Relaxed structures from a DFT study of an O vacancy near the interface of orthorhombic Hf0.5Zr0.5O2(100) on amorphous Al2O3

They can include metastable forms and reference structures, such as a clean host or a free molecule. Learned potentials proposed many of the starting structures, and made any amorphous part.

A reaction's end (Al54H2Hf25O180Zr25), relaxed in r2SCAN:
286
Lattice="11.3069 0 0 0.0483 11.343 0 0 0 24.4208" pbc="T T T"
O 2.437 5.851 0.004
O 6.202 1.581 0.114
O 7.133 3.972 0.077
O 3.663 8.174 0.146
O 4.518 10.751 0.106
O 1.43 3.416 0.207
O 8.687 6.117 0.245
O 7.465 8.661 0.179
O 4.687 4.448 0.254
O 10.098 10.129 0.266
O 8.935 2.146 0.477
O 11.174 6.49 0.565
O 1.86 10.993 0.565
Zr 6.428 11.108 1.011
Zr 4.167 6.382 1.102
Zr 1.932 1.667 1.198
Zr 8.873 4.232 1.222
Zr 11.141 8.398 1.254
Hf 5.554 3.035 1.499
Hf 1.105 5.074 1.475
Hf 3.293 9.726 1.502
Hf 9.906 0.61 1.559
Hf 7.568 7.184 1.572
O 3.82 1.803 1.829
O 8.212 10.906 1.948
O 10.68 4.021 2.085
O 1.595 8.576 2.081
O 5.955 6.126 2.258
O 9.48 7.917 2.427
O 0.445 1.127 2.544
O 5.125 10.209 2.495
O 7.334 3.398 2.592
O 2.834 5.627 2.568
O 6.103 1.199 2.71
O 3.912 7.988 2.745
O 1.661 3.387 2.802
O 8.392 5.656 2.842
O 10.637 10.239 2.789
O 0.418 6.364 3.146
O 7.135 8.522 3.142
O 9.412 1.75 3.207
O 2.683 10.926 3.15
O 4.899 3.908 3.25
Zr 8.852 9.667 3.729
Zr 4.38 0.65 3.763
Zr 11.171 2.897 3.82
Zr 2.153 7.425 3.825
Zr 6.613 5.12 3.928
Hf 7.589 1.84 4.114
Hf 9.915 6.374 4.113
Hf 5.369 8.656 4.128
Hf 0.835 10.909 4.119
Hf 3.098 4.088 4.157
O 3.181 2.016 4.646
O 0.965 8.866 4.631
O 7.721 11.113 4.612
O 10.007 4.333 4.66
O 5.474 6.613 4.714
O 9.242 8.111 5.108
O 4.713 10.398 5.14
O 0.171 1.291 5.159
O 6.96 3.53 5.228
O 2.442 5.832 5.169
O 5.806 1.319 5.372
O 1.324 3.575 5.41
O 8.125 5.844 5.409
O 3.597 8.116 5.367
O 10.374 10.392 5.369
O 8.868 2.025 5.822
O 11.138 6.564 5.835
O 6.637 8.858 5.833
O 4.368 4.285 5.852
O 2.09 11.08 5.863
Zr 1.958 1.821 6.433
Zr 8.787 4.096 6.449
Zr 4.266 6.367 6.446
Zr 11.046 8.665 6.41
Zr 6.521 10.934 6.436
Hf 10.018 0.623 6.737
Hf 7.802 7.451 6.745
Hf 3.294 9.679 6.73
Hf 5.534 2.876 6.797
Hf 1.003 5.174 6.762
O 1.586 8.476 7.221
O 3.771 1.721 7.347
O 10.639 3.976 7.282
O 6.131 6.281 7.258
O 8.37 10.812 7.274
O 0.48 1.145 7.764
O 7.3 3.433 7.79
O 2.774 5.69 7.759
O 9.585 7.966 7.775
O 5.08 10.22 7.812
O 6.152 1.171 8.004
O 1.701 3.417 8.042
O 8.496 5.699 7.995
O 3.97 7.953 7.98
O 10.76 10.237 7.978
O 9.422 1.752 8.467
O 4.933 4.088 8.455
O 0.412 6.271 8.495
O 7.219 8.533 8.492
O 2.719 10.563 8.514
Zr 11.187 2.842 9.04
Zr 6.653 5.212 9.031
Zr 2.156 7.471 9.014
Zr 8.978 9.737 9.04
Zr 4.179 0.596 9.091
Hf 7.595 1.83 9.383
Hf 3.154 4.142 9.379
Hf 9.919 6.397 9.366
Hf 5.397 8.696 9.377
Hf 0.924 10.94 9.404
O 10.035 4.34 9.909
O 5.437 6.646 9.857
O 0.928 8.803 9.911
O 7.771 11.117 9.923
O 3.682 2.286 10.212
O 6.951 3.581 10.349
O 2.452 5.835 10.306
O 0.029 1.268 10.449
O 9.305 8.13 10.414
O 8.081 5.883 10.537
O 1.376 3.527 10.631
O 3.547 8.195 10.634
O 4.755 10.427 10.571
O 10.364 10.426 10.598
O 5.892 1.308 10.698
O 6.643 8.9 11.093
O 8.801 2.024 11.159
O 4.385 4.452 11.255
O 11.113 6.579 11.259
O 2.054 10.851 11.312
Zr 1.973 1.61 11.353
Zr 8.713 4.093 11.544
Zr 4.186 6.45 11.637
Zr 11.102 8.769 11.653
Zr 6.633 10.961 11.707
Hf 0.963 5.089 11.894
Hf 7.843 7.494 11.874
Hf 5.291 2.809 11.967
Hf 10.102 0.622 12.135
Hf 3.49 9.68 12.144
O 10.562 4.07 12.508
O 6.09 6.537 12.465
O 3.55 1.898 12.742
O 8.486 10.656 12.657
O 2.469 6.044 12.801
O 1.516 8.51 12.844
O 0.465 1.566 12.944
O 6.994 3.767 12.997
O 8.633 5.727 13.021
O 9.648 8.122 13.117
O 11.117 10.341 13.112
O 6.506 1.268 13.163
O 4.086 7.927 13.267
O 5.287 10.382 13.37
O 9.377 1.979 13.746
O 7.316 8.312 13.711
Al 10.986 2.912 13.795
O 1.44 3.867 13.773
Al 9.818 6.611 14.047
Al 5.721 7.593 13.985
O 2.864 10.386 13.98
Al 7.683 2.45 14.105
Al 2.915 2.828 14.109
Al 1.891 7.164 14.077
Al 8.621 9.524 14.084
O 4.342 3.81 14.22
Al 7.35 5.233 14.226
Al 1.18 9.916 14.185
O 0.224 6.205 14.313
Al 6.181 0.268 14.678
O 5.819 5.955 14.865
Al 4.213 9.906 15.051
O 8.036 3.934 15.217
O 7.531 10.508 15.186
Al 1.004 4.835 15.328
Al 4.296 5.147 15.289
O 8.625 6.46 15.336
O 1.432 8.403 15.325
O 10.836 3.76 15.417
O 2.622 5.896 15.402
O 6.908 1.69 15.482
O 5.272 8.452 15.489
O 9.729 9.504 15.541
O 2.293 2.272 15.579
O 0.823 11.04 15.636
O 4.889 0.006 15.845
Al 9.345 3.897 16.34
Al 1.672 0.997 16.476
H 10.141 7.721 16.506
O 3.256 9.772 16.599
Al 10.979 10.133 16.579
Al 8.326 10.264 16.746
Al 6.136 8.144 16.989
Al 2.073 8.614 16.972
Al 7.288 1.939 17.126
O 4.265 4.989 17.094
Al 8.399 6.76 17.052
O 9.052 2.397 17.245
O 1.071 5.037 17.231
H 10.395 7.444 17.162
O 7.886 8.536 17.208
O 6.642 6.397 17.43
O 9.442 5.27 17.51
Al 4.322 10.949 17.494
O 9.826 11.013 17.563
O 0.507 1.502 17.739
Al 2.709 5.665 17.675
O 7.362 0.245 17.75
O 2.79 0.616 17.81
O 6.454 3.259 17.793
O 0.601 9.208 17.782
Al 5.84 4.837 17.915
O 5.386 9.386 17.918
Al 10.138 1.318 18.106
O 2.714 7.388 18.064
Al 11.037 5.401 18.352
O 5.041 0.177 19.049
O 11.094 6.948 18.971
Al 1.67 1.051 19.142
Al 0.061 8.555 19.368
Al 6.947 0.07 19.457
O 2.916 5.45 19.513
Al 5.094 9.291 19.613
O 5.802 4.927 19.687
O 10.167 1.943 19.798
O 1.637 2.828 19.777
O 5.11 7.5 19.838
O 0.614 11.011 19.811
O 10.65 4.552 19.86
O 8.091 6.673 19.907
Al 3.283 7.312 19.928
O 3.353 9.218 19.938
O 9.874 9.011 20.228
O 8.658 0.128 20.291
O 6.746 1.651 20.285
O 4.396 2.835 20.34
Al 2.986 3.881 20.333
O 8.085 3.701 20.356
Al 9.024 5.146 20.428
Al 6.37 6.421 20.365
O 6.505 9.988 20.383
O 2.759 0.548 20.509
Al 4.458 1.063 20.454
Al 0.034 3.067 20.462
Al 6.218 3.375 20.524
Al 8.53 1.934 20.675
Al 10.291 10.747 20.655
O 1.079 8.652 20.844
Al 2.09 10.229 20.769
Al 8.975 7.746 21.239
O 3.122 7.15 21.846
O 9.321 6.039 21.88
O 5.026 0.278 21.971
O 2.494 4.289 22.015
O 6.343 6.197 22.101
O 7.712 8.636 22.109
Al 6.363 10.279 22.125
O 0.213 2.712 22.166
O 10.972 10.726 22.235
O 6.225 3.468 22.327
O 8.754 2.089 22.422
Al 0.32 8.195 22.409
O 2.787 10.104 22.447
O 0.494 6.416 22.485
O 5.301 8.891 22.57
Al 2.142 5.914 22.705
O 9.915 8.191 22.876
Al 3.608 8.574 22.858
Al 1.788 2.96 22.973
Al 3.677 0.142 23.138
Al 6.539 7.725 23.134
O 2.751 1.591 23.411
Al 6.023 4.934 23.444
O 7.486 10.85 23.397
Al 7.337 2.476 23.477
Al 10.197 2.451 23.475
Al 10.161 5.978 23.479
Al 8.731 9.483 23.572
Al 0.402 10.725 23.824
O 10.101 4.199 23.857
O 0.9 8.924 23.872
O 11.189 1.14 24.328
O 5.938 6.634 24.37

A reaction's end (Al54H2Hf25O180Zr25), relaxed in r2SCAN:
286
Lattice="11.3069 0 0 0.0483 11.343 0 0 0 24.4208" pbc="T T T"
O 7.108 3.939 0.005
O 6.175 1.597 0.068
O 8.607 6.109 0.15
O 3.604 8.17 0.118
O 7.528 8.685 0.127
O 4.479 10.767 0.104
O 1.361 3.391 0.169
O 4.693 4.482 0.223
O 10.081 10.056 0.381
O 11.119 6.436 0.509
O 1.814 10.964 0.523
O 9.043 2.179 0.57
Zr 6.424 11.104 0.942
Zr 1.911 1.635 1.141
Zr 8.858 4.237 1.147
Zr 4.138 6.379 1.065
Zr 11.106 8.295 1.246
Hf 1.068 5.058 1.428
Hf 5.542 3.041 1.457
Hf 7.547 7.2 1.514
Hf 3.259 9.723 1.474
Hf 9.886 0.594 1.561
O 3.788 1.818 1.797
O 8.17 10.935 1.968
O 10.644 4.052 2.087
O 1.557 8.586 2.071
O 5.931 6.142 2.232
O 9.442 7.908 2.422
O 0.422 1.123 2.503
O 2.795 5.629 2.536
O 5.099 10.206 2.478
O 7.312 3.404 2.555
O 6.072 1.214 2.695
O 3.877 7.989 2.738
O 1.632 3.388 2.786
O 8.37 5.662 2.802
O 10.584 10.251 2.87
O 0.376 6.414 3.095
O 7.099 8.525 3.115
O 2.652 10.934 3.127
O 9.405 1.738 3.243
O 4.879 3.923 3.224
Zr 4.36 0.637 3.729
Zr 8.806 9.648 3.716
Zr 11.149 2.884 3.791
Zr 2.123 7.425 3.8
Zr 6.594 5.122 3.878
Hf 7.567 1.836 4.081
Hf 3.076 4.078 4.121
Hf 9.885 6.361 4.081
Hf 5.335 8.654 4.099
Hf 0.812 10.892 4.111
O 3.177 2.013 4.626
O 7.719 11.11 4.627
O 10.008 4.331 4.671
O 5.449 6.612 4.703
O 0.955 8.857 4.655
O 0.156 1.275 5.145
O 2.421 5.819 5.14
O 9.225 8.09 5.099
O 4.696 10.391 5.132
O 6.951 3.526 5.2
O 5.811 1.303 5.375
O 1.319 3.548 5.416
O 8.103 5.829 5.393
O 3.565 8.125 5.389
O 10.374 10.367 5.445
O 8.844 2.014 5.847
O 4.358 4.284 5.848
O 11.138 6.559 5.817
O 6.634 8.847 5.813
O 2.096 11.076 5.845
Zr 1.964 1.784 6.42
Zr 8.761 4.081 6.432
Zr 4.242 6.363 6.422
Zr 11.019 8.628 6.416
Zr 6.522 10.904 6.402
Hf 9.992 0.612 6.74
Hf 0.979 5.142 6.737
Hf 7.78 7.42 6.726
Hf 5.512 2.873 6.76
Hf 3.275 9.697 6.753
O 3.806 1.707 7.297
O 10.599 3.977 7.309
O 6.098 6.248 7.262
O 1.553 8.576 7.302
O 8.331 10.81 7.317
O 2.751 5.655 7.73
O 0.471 1.106 7.755
O 7.28 3.41 7.799
O 9.54 7.946 7.779
O 5.069 10.198 7.811
O 6.169 1.153 8.048
O 8.469 5.671 8.008
O 3.922 7.955 8.01
O 1.631 3.387 8.064
O 10.664 10.2 8.05
O 9.416 1.761 8.502
O 4.916 3.975 8.503
O 0.393 6.287 8.464
O 7.182 8.506 8.465
O 2.703 10.802 8.51
Zr 6.642 5.164 9.04
Zr 2.14 7.39 9.024
Zr 4.41 0.582 9.063
Zr 11.127 2.861 9.072
Zr 8.858 9.718 9.105
Hf 0.84 10.825 9.316
Hf 7.622 1.865 9.444
Hf 3.115 4.011 9.378
Hf 9.904 6.397 9.369
Hf 5.404 8.59 9.416
O 5.384 6.545 9.835
O 3.207 1.969 9.932
O 0.948 8.811 9.93
O 10.079 4.369 10.003
O 7.736 11.189 9.982
O 0.211 1.196 10.332
O 2.453 5.733 10.263
O 7.004 3.591 10.418
O 9.327 8.12 10.44
O 4.761 10.338 10.52
O 8.08 5.898 10.57
O 5.76 1.352 10.734
O 1.332 3.478 10.733
O 3.539 8.074 10.668
O 10.327 10.443 10.654
O 6.819 8.915 11.011
O 8.911 2.037 11.182
O 4.38 4.25 11.236
O 11.14 6.609 11.203
O 2.121 10.921 11.198
Zr 1.915 1.561 11.557
Zr 8.663 4.183 11.689
Zr 4.127 6.292 11.652
Zr 11.087 8.765 11.678
Zr 6.538 10.883 11.733
Hf 0.844 5.062 11.897
Hf 7.916 7.446 11.98
Hf 3.409 9.553 12.119
Hf 10.033 0.63 12.188
Hf 5.415 2.781 12.217
O 5.942 6.867 12.342
O 3.491 1.992 12.741
O 10.499 4.128 12.671
O 2.37 5.958 12.75
O 8.471 10.694 12.714
O 1.528 8.554 12.811
O 0.42 1.638 12.956
O 7.16 3.433 13.03
O 8.379 5.752 13.127
O 11.128 10.374 13.149
O 6.159 0.964 13.245
O 9.72 8.098 13.181
O 5.214 9.84 13.176
O 3.845 7.741 13.418
O 7.409 8.312 13.843
O 9.45 1.988 13.93
O 1.446 3.87 13.908
Al 5.648 7.848 13.885
O 2.877 10.493 13.897
Al 11.007 2.98 13.963
O 4.494 3.82 14.13
Al 2.161 7.171 14.086
Al 8.708 9.545 14.105
Al 2.975 2.909 14.175
Al 1.22 9.941 14.213
Al 7.989 2.804 14.442
O 0.365 6.37 14.581
Al 7.723 5.81 14.76
O 5.981 6.15 14.789
Al 10.223 7.373 14.803
Al 6.435 0.426 14.887
Al 4.217 10.026 15.005
Al 4.568 5.191 15.204
O 2.881 5.868 15.345
O 1.62 8.454 15.299
O 7.821 10.637 15.277
Al 1.057 4.905 15.43
O 10.048 9.089 15.446
O 2.448 2.067 15.523
O 8.14 4.235 15.483
O 5.257 8.599 15.465
O 7.025 1.907 15.57
O 10.86 3.842 15.566
O 0.795 11.001 15.671
O 5.04 0.03 15.827
O 8.918 6.67 15.794
Al 1.698 0.936 16.509
O 3.232 9.978 16.534
Al 11.026 10.001 16.617
Al 9.472 4.249 16.728
O 4.634 4.889 16.956
Al 6.078 8.267 16.973
Al 2.235 8.644 16.959
Al 8.238 10.403 16.974
O 1.517 4.92 17.221
H 10.609 5.481 17.227
Al 7.387 2.091 17.263
O 9.126 2.517 17.312
O 7.809 8.756 17.342
O 6.557 6.621 17.438
Al 3.121 5.628 17.498
O 9.851 10.996 17.462
Al 4.339 11.05 17.505
O 0.519 1.466 17.749
O 7.364 0.387 17.81
Al 8.365 7 17.757
O 3.088 7.368 17.798
O 0.674 9.087 17.805
O 2.795 0.662 17.878
Al 6.168 4.907 17.926
O 5.291 9.473 17.938
Al 10.155 1.331 18.115
O 6.428 3.182 18.114
O 8.541 5.158 18.088
H 10.028 7.334 18.248
Al 0.373 5.503 18.455
O 5.06 0.332 19.01
Al 1.654 1.096 19.194
O 1.052 6.865 19.336
O 3.13 5.368 19.359
Al 0.079 8.322 19.352
Al 6.866 0.096 19.497
Al 4.94 9.237 19.614
O 10.745 4.617 19.666
O 5.923 5.013 19.679
O 10.156 1.968 19.801
O 1.624 2.854 19.788
O 7.906 6.971 19.75
Al 3.042 7.23 19.768
O 3.158 9.202 19.797
Al 8.953 5.107 19.947
O 4.928 7.51 19.906
O 0.542 11.135 19.976
O 9.864 8.884 20.126
O 8.647 0.078 20.194
O 4.42 2.851 20.297
O 8.131 3.625 20.346
Al 3.024 3.881 20.275
O 6.74 1.603 20.437
Al 11.305 3.133 20.428
Al 6.258 3.377 20.357
Al 6.269 6.535 20.38
O 6.35 10.001 20.363
O 2.765 0.549 20.527
Al 4.456 1.099 20.469
Al 8.544 1.891 20.697
Al 10.217 10.605 20.654
Al 2.04 10.237 20.752
O 0.883 8.833 20.952
Al 8.884 7.72 21.152
O 9.295 5.986 21.513
O 3.002 7.159 21.802
O 4.989 0.297 21.992
O 2.481 4.277 21.961
O 0.157 2.728 22.134
O 6.424 6.296 22.103
O 7.737 8.754 22.059
Al 6.322 10.294 22.115
O 6.16 3.57 22.218
O 0.443 6.319 22.43
Al 0.261 8.084 22.412
O 2.768 10.083 22.416
O 10.339 10.529 22.403
O 8.678 2.036 22.463
O 5.282 8.896 22.581
Al 2.106 5.884 22.663
Al 3.578 8.539 22.813
Al 1.742 2.956 22.921
O 9.849 7.962 22.877
Al 3.624 0.128 23.12
Al 6.587 7.803 23.146
Al 7.157 2.51 23.296
Al 10.032 5.98 23.278
O 2.703 1.587 23.389
Al 6.039 4.997 23.395
Al 8.844 9.584 23.423
O 7.426 10.874 23.409
Al 10.141 2.443 23.462
O 10.011 4.213 23.762
O 0.814 8.902 23.831
Al 0.261 10.653 23.827
O 11.142 1.066 24.232
O 2.407 5.828 24.386
O 5.91 6.693 24.353
